Calculated properties

[r2SCAN meta-GGA] K2CuInP2 (space group Ibam, no. 72): net magnetic moment μ = 0.00 Bohr magnetons per atom
[r2SCAN meta-GGA] IrSn2 (space group I4/mcm, no. 140): net magnetic moment μ = 0.00 Bohr magnetons per atom
[r2SCAN meta-GGA] NaMg(SO4)F (space group C2/c, no. 15): net magnetic moment μ = 0.00 Bohr magnetons per atom
[r2SCAN meta-GGA] Tb2AgZn (space group P4/mmm, no. 123) (remark: 4f moments left out): net magnetic moment μ = 0.00 Bohr magnetons per atom